{"compound": "Ga DB backed by three N atoms near the interface of SiO2 with the polar faces of Al0.25Ga0.75N", "system": "0.6 Å into the Al0.25Ga0.75N from interface 1, the metal face, (0001), of Al0.25Ga0.75N against SiO2, total charge 0, reaction: Ga-F + H2O → Ga-OH + HF", "method": "r2SCAN meta-GGA", "remark": "one path at one site in one model; only H's modes are counted, with one too many at the saddle; not checked against measurements", "zero-point correction to the forward barrier (with hydrogen) [eV]": -0.038, "zero-point correction to the forward barrier (with deuterium) [eV]": -0.027, "zero-point correction to the reverse barrier (with hydrogen) [eV]": -0.013, "zero-point correction to the reverse barrier (with deuterium) [eV]": -0.009, "zero-point correction to the reaction energy (with hydrogen) [eV]": -0.024, "zero-point correction to the reaction energy (with deuterium) [eV]": -0.017}
{"compound": "an N dangling bond (backed by two Si and one Al) near the interface of Si3N4 on the polar faces of Al0.25Ga0.75N", "system": "1.2 Å into the amorphous Si3N4 from interface 1, the metal face, (0001), of Al0.25Ga0.75N against Si3N4, total charge 0, reaction: N-H → bare N + H on a nearby anion", "method": "r2SCAN meta-GGA", "remark": "one path at one site in one model; only H's modes are counted; not checked against measurements", "zero-point correction to the forward barrier (with hydrogen) [eV]": -0.150, "zero-point correction to the forward barrier (with deuterium) [eV]": -0.106, "zero-point correction to the reverse barrier (with hydrogen) [eV]": -0.156, "zero-point correction to the reverse barrier (with deuterium) [eV]": -0.111, "zero-point correction to the reaction energy (with hydrogen) [eV]": 0.007, "zero-point correction to the reaction energy (with deuterium) [eV]": 0.005}
{"compound": "Si dangling bond with mixed Ge/O/Si backbonding near the interface of a HfO2/SiO2 stack on Si0.5Ge0.5(001) pseudomorphic to Si", "system": "0.4 Å into the Si0.5Ge0.5 from interface 4, the lower (001) face of Si0.5Ge0.5 against SiO2, total charge +1, reaction: Si-H → bare Si + H in a nearby bond", "method": "r2SCAN meta-GGA", "remark": "one path at one site in one model; only H's modes are counted; the same calculation in HSE06 missed its lab check", "zero-point correction to the forward barrier (with hydrogen) [eV]": -0.068, "zero-point correction to the forward barrier (with deuterium) [eV]": -0.048, "zero-point correction to the reverse barrier (with hydrogen) [eV]": -0.047, "zero-point correction to the reverse barrier (with deuterium) [eV]": -0.033, "zero-point correction to the reaction energy (with hydrogen) [eV]": -0.021, "zero-point correction to the reaction energy (with deuterium) [eV]": -0.015}
{"compound": "SiO2 on Si0.5Ge0.5(001) strained to Si", "system": "Si dangling bond (backed by two Si and one Ge, a model of the Pb1 centre) near the interface, 1.0 Å into the Si0.5Ge0.5 from interface 1, total charge 0, reaction: Si• + NH3 → Si-NH2 + H", "method": "r2SCAN meta-GGA", "remark": "one path at one site in one model; the bonds that change differ from those named; the released atom ends up bonded, not free; only H's modes are counted; not checked against measurements", "zero-point correction to the forward barrier (with hydrogen) [eV]": -0.194, "zero-point correction to the forward barrier (with deuterium) [eV]": -0.137, "zero-point correction to the reverse barrier (with hydrogen) [eV]": -0.077, "zero-point correction to the reverse barrier (with deuterium) [eV]": -0.054, "zero-point correction to the reaction energy (with hydrogen) [eV]": -0.118, "zero-point correction to the reaction energy (with deuterium) [eV]": -0.083}
{"compound": "a regular Si-O bond near the interface of Si4O5N2 on Si(001)", "system": "1.4 Å into the amorphous Si4O5N2 from interface 1, total charge 0, reaction: among the atoms of Si-O + H2O, a step that breaks O-H and forms Si-O and O-H", "method": "r2SCAN meta-GGA", "remark": "one path at one site in one model; a more direct path may be much lower; only H's modes are counted; not checked against measurements", "zero-point correction to the forward barrier (with hydrogen) [eV]": -0.121, "zero-point correction to the forward barrier (with deuterium) [eV]": -0.085, "zero-point correction to the reverse barrier (with hydrogen) [eV]": -0.114, "zero-point correction to the reverse barrier (with deuterium) [eV]": -0.081, "zero-point correction to the reaction energy (with hydrogen) [eV]": -0.006, "zero-point correction to the reaction energy (with deuterium) [eV]": -0.005}
{"compound": "oxygen vacancy near the a-HfO2/a-SiO2 interface (model 2)", "system": "5.3 Å into the amorphous SiO2 from interface 1, total charge 0, reaction: Si-Si + a free H atom → Si• + H-Si, or a bridge of H", "method": "r2SCAN meta-GGA", "remark": "one path at one site in one model; only H's modes are counted; not checked against measurements", "zero-point correction to the forward barrier (with hydrogen) [eV]": -0.002, "zero-point correction to the forward barrier (with deuterium) [eV]": -0.001, "zero-point correction to the reverse barrier (with hydrogen) [eV]": -0.200, "zero-point correction to the reverse barrier (with deuterium) [eV]": -0.141, "zero-point correction to the reaction energy (with hydrogen) [eV]": 0.198, "zero-point correction to the reaction energy (with deuterium) [eV]": 0.140}
{"compound": "V_O defect in the vicinity of the interface between a-Al2O3 and the (001) surface of SnO", "system": "2.7 Å into the amorphous Al2O3 from interface 1, total charge +1, reaction: H in the O vacancy → the vacancy + H on a nearby anion", "method": "r2SCAN+rVV10", "remark": "one path at one site in one model; the end is hardly a minimum; the products have a lower arrangement; only H's modes are counted; not checked against measurements", "zero-point correction to the forward barrier (with hydrogen) [eV]": -0.055, "zero-point correction to the forward barrier (with deuterium) [eV]": -0.039, "zero-point correction to the reverse barrier (with hydrogen) [eV]": -0.112, "zero-point correction to the reverse barrier (with deuterium) [eV]": -0.079, "zero-point correction to the reaction energy (with hydrogen) [eV]": 0.056, "zero-point correction to the reaction energy (with deuterium) [eV]": 0.040}
{"compound": "O vacancy near the SiO2/4H-SiC(11-20) interface", "system": "1.2 Å into the amorphous SiO2 from interface 1, total charge 0, reaction: Si-Si + H2 → Si-H + H-Si", "method": "r2SCAN meta-GGA", "remark": "one path at one site in one model; only H's modes are counted; not checked against measurements", "zero-point correction to the forward barrier (with hydrogen) [eV]": 0.036, "zero-point correction to the forward barrier (with deuterium) [eV]": 0.026, "zero-point correction to the reverse barrier (with hydrogen) [eV]": -0.115, "zero-point correction to the reverse barrier (with deuterium) [eV]": -0.081, "zero-point correction to the reaction energy (with hydrogen) [eV]": 0.151, "zero-point correction to the reaction energy (with deuterium) [eV]": 0.107}
{"compound": "the reaction Ni(Me-amd)2* → Ni(Me-amd)* + Me-amd* on Al/Ni-terminated NiAl(110) precovered with 4.9 CN per nm²", "system": "1.64 nm² cell, Me-amd: N,N'-dimethylacetamidinate", "method": "rev-vdW-DF2", "remark": "the saddle has no imaginary mode on a rigid slab; the barrier may be too low, as DFT didn't follow the whole path", "zero-point correction to the forward barrier [eV]": -0.02}
{"compound": "interface between SiO2 and Si(001) in model 3", "system": "Si dangling bond (backed by three Si, a centre of the Pb family) near the interface, 0.9 Å into the Si from interface 1, total charge 0, reaction: Si-H + NH3 → Si-NH2 + H2", "method": "r2SCAN meta-GGA", "remark": "one path at one site in one model; only H's modes are counted, with one too many at the saddle; not checked against measurements", "zero-point correction to the forward barrier (with hydrogen) [eV]": -0.085, "zero-point correction to the forward barrier (with deuterium) [eV]": -0.060, "zero-point correction to the reverse barrier (with hydrogen) [eV]": 0.076, "zero-point correction to the reverse barrier (with deuterium) [eV]": 0.053, "zero-point correction to the reaction energy (with hydrogen) [eV]": -0.160, "zero-point correction to the reaction energy (with deuterium) [eV]": -0.113}
{"compound": "an O dangling bond (backed by one Al) near the interface of amorphous Al2O3 on monolayer WSe2", "system": "1.1 Å into the amorphous Al2O3 from interface 2, total charge 0, reaction: O-H + H′2 → O-H′ + HH′", "method": "r2SCAN+rVV10", "remark": "one path at one site in one model; only H's modes are counted; not checked against measurements", "zero-point correction to the forward barrier (with hydrogen) [eV]": 0.059, "zero-point correction to the forward barrier (with deuterium) [eV]": 0.041, "zero-point correction to the reverse barrier (with hydrogen) [eV]": 0.058, "zero-point correction to the reverse barrier (with deuterium) [eV]": 0.041, "zero-point correction to the reaction energy (with hydrogen) [eV]": 0.001, "zero-point correction to the reaction energy (with deuterium) [eV]": 0.001}
{"compound": "Ge dangling bond back-bonded to two Ge and one O near the GeO2/Ge(001) interface", "system": "0.9 Å into the Ge from interface 1, total charge 0, reaction: among the atoms of Ge-H + HCl, a step that breaks Ge-H and O-H and forms Ge-Cl and H-H", "method": "r2SCAN meta-GGA", "remark": "one path at one site in one model; a more direct path may be much lower; the products have a lower arrangement; only H's modes are counted; not checked against measurements", "zero-point correction to the forward barrier (with hydrogen) [eV]": -0.094, "zero-point correction to the forward barrier (with deuterium) [eV]": -0.067, "zero-point correction to the reverse barrier (with hydrogen) [eV]": 0.012, "zero-point correction to the reverse barrier (with deuterium) [eV]": 0.008, "zero-point correction to the reaction energy (with hydrogen) [eV]": -0.106, "zero-point correction to the reaction energy (with deuterium) [eV]": -0.075}
{"compound": "As DB with one Al, one Ga and one In back bond near the Al2O3/As-terminated In0.5Ga0.5As(001) interface", "system": "1.0 Å into the In0.5Ga0.5As from interface 2, the lower As-terminated (001) face of In0.5Ga0.5As against Al2O3, total charge 0, reaction: As• + H2S → As-SH + H", "method": "r2SCAN meta-GGA", "remark": "one path at one site in one model; the released atom ends up bonded, not free; an end point may not be fully relaxed; more than one step, with one saddle converged; the path dips below its start; the path dips below its end; HSE06 and r2SCAN have different tops; only H's modes are counted, with one too many at the saddle; not checked against measurements", "zero-point correction to the forward barrier (with hydrogen) [eV]": -0.073, "zero-point correction to the forward barrier (with deuterium) [eV]": -0.052, "zero-point correction to the reverse barrier (with hydrogen) [eV]": 0.005, "zero-point correction to the reverse barrier (with deuterium) [eV]": 0.003, "zero-point correction to the reaction energy (with hydrogen) [eV]": -0.078, "zero-point correction to the reaction energy (with deuterium) [eV]": -0.055}
{"compound": "normal Si-O bond at the orthorhombic Hf0.5Zr0.5O2(100)/amorphous SiO2 interface", "system": "0.6 Å into the amorphous SiO2 from interface 1, total charge 0, reaction: among the atoms of Si-O + NH3, a step that breaks Hf-O, Hf-O and N-H and forms Hf-O and O-H", "method": "r2SCAN meta-GGA", "remark": "one path at one site in one model; a more direct path may be much lower; only H's modes are counted, with one too many at the saddle; not checked against measurements", "zero-point correction to the forward barrier (with hydrogen) [eV]": -0.067, "zero-point correction to the forward barrier (with deuterium) [eV]": -0.048, "zero-point correction to the reverse barrier (with hydrogen) [eV]": -0.019, "zero-point correction to the reverse barrier (with deuterium) [eV]": -0.013, "zero-point correction to the reaction energy (with hydrogen) [eV]": -0.049, "zero-point correction to the reaction energy (with deuterium) [eV]": -0.034}
{"compound": "near-interface O vacancy in Al2O3/Si(001)", "system": "2.8 Å into the amorphous Al2O3 from interface 1, the upper (001) face of Si against Al2O3, total charge 0, reaction: the O vacancy + H2 → 2 H on its cations", "method": "r2SCAN meta-GGA", "remark": "one path at one site in one model; only H's modes are counted; not checked against measurements", "zero-point correction to the forward barrier (with hydrogen) [eV]": -0.034, "zero-point correction to the forward barrier (with deuterium) [eV]": -0.024, "zero-point correction to the reverse barrier (with hydrogen) [eV]": -0.069, "zero-point correction to the reverse barrier (with deuterium) [eV]": -0.049, "zero-point correction to the reaction energy (with hydrogen) [eV]": 0.034, "zero-point correction to the reaction energy (with deuterium) [eV]": 0.024}
{"compound": "an O vacancy near the interface of amorphous HfO2 on monolayer MoS2", "system": "6.1 Å into the amorphous HfO2 from interface 1, total charge 0, reaction: the O vacancy + H2 → 2 H on its cations", "method": "r2SCAN+rVV10", "remark": "one path at one site in one model; may include a change elsewhere in the stack; only H's modes are counted; not checked against measurements", "zero-point correction to the forward barrier (with hydrogen) [eV]": -0.131, "zero-point correction to the forward barrier (with deuterium) [eV]": -0.093, "zero-point correction to the reverse barrier (with hydrogen) [eV]": -0.078, "zero-point correction to the reverse barrier (with deuterium) [eV]": -0.055, "zero-point correction to the reaction energy (with hydrogen) [eV]": -0.053, "zero-point correction to the reaction energy (with deuterium) [eV]": -0.038}
{"compound": "SiO2 on Si0.75Ge0.25(001) coherently strained to Si", "system": "Si dangling bond (backed by two Si and one Ge, a centre of the Pb family) near the interface, 0.9 Å into the Si0.75Ge0.25 from interface 1, total charge +1, reaction: Si-H → bare Si + H on a nearby anion", "method": "r2SCAN meta-GGA", "remark": "one path at one site in one model; only H's modes are counted; the same calculation in HSE06 missed its lab check", "zero-point correction to the forward barrier (with hydrogen) [eV]": -0.071, "zero-point correction to the forward barrier (with deuterium) [eV]": -0.050, "zero-point correction to the reverse barrier (with hydrogen) [eV]": -0.171, "zero-point correction to the reverse barrier (with deuterium) [eV]": -0.121, "zero-point correction to the reaction energy (with hydrogen) [eV]": 0.100, "zero-point correction to the reaction energy (with deuterium) [eV]": 0.070}
{"compound": "Si dangling-bond site (neighbours: two O, one Ge) near the SiO2-on-Ge(001) interface", "system": "1.1 Å into the amorphous SiO2 from interface 2, total charge 0, reaction: Si• + HCl → Si-Cl + H", "method": "r2SCAN meta-GGA", "remark": "one path at one site in one model; the products have a lower arrangement; only H's modes are counted, with one too many at the saddle; not checked against measurements", "zero-point correction to the forward barrier (with hydrogen) [eV]": 0.032, "zero-point correction to the forward barrier (with deuterium) [eV]": 0.023, "zero-point correction to the reverse barrier (with hydrogen) [eV]": 0.061, "zero-point correction to the reverse barrier (with deuterium) [eV]": 0.043, "zero-point correction to the reaction energy (with hydrogen) [eV]": -0.028, "zero-point correction to the reaction energy (with deuterium) [eV]": -0.020}
{"compound": "an O vacancy near the interface of amorphous HfO2 on monolayer WS2", "system": "6.1 Å into the amorphous HfO2 from interface 1, total charge 0, reaction: the O vacancy + H2 → 2 H on its cations", "method": "r2SCAN+rVV10", "remark": "one path at one site in one model; the H2 is bound to the site; only H's modes are counted; not checked against measurements", "zero-point correction to the forward barrier (with hydrogen) [eV]": -0.080, "zero-point correction to the forward barrier (with deuterium) [eV]": -0.056, "zero-point correction to the reverse barrier (with hydrogen) [eV]": -0.054, "zero-point correction to the reverse barrier (with deuterium) [eV]": -0.038, "zero-point correction to the reaction energy (with hydrogen) [eV]": -0.025, "zero-point correction to the reaction energy (with deuterium) [eV]": -0.018}
{"compound": "regular Si-O bond near the interface of SiO2 on relaxed Si0.25Ge0.75(001)", "system": "0.4 Å into the Si0.25Ge0.75 from interface 1, total charge 0, reaction: Si-O + H2 → Si-H + H-O", "method": "r2SCAN meta-GGA", "remark": "one path at one site in one model; the products have a lower arrangement; only H's modes are counted; not checked against measurements", "zero-point correction to the forward barrier (with hydrogen) [eV]": -0.001, "zero-point correction to the forward barrier (with deuterium) [eV]": -0.001, "zero-point correction to the reverse barrier (with hydrogen) [eV]": -0.141, "zero-point correction to the reverse barrier (with deuterium) [eV]": -0.100, "zero-point correction to the reaction energy (with hydrogen) [eV]": 0.140, "zero-point correction to the reaction energy (with deuterium) [eV]": 0.099}